Simulation summary

interstitial H in amorphous In-Ga-Mg oxide (In:Ga:Mg = 1:1:1), mean over O sites bonded to 2 In + 1 Ga + 1 Mg
functional: r²SCAN
remark: a learned potential made the glass; not checked against measurements
site energy relative to the O-site mean in charge state +1: 0.19 eV

H_i defect in amorphous In-Ga-Sn oxide, cation ratio In:Ga:Sn = 4:1:1, averaged over all O with 2 In and 2 Ga nearest neighbours
functional: r²SCAN
remark: a learned potential made the glass; not checked against measurements
site energy relative to the O-site mean in charge state +1: 0.08 eV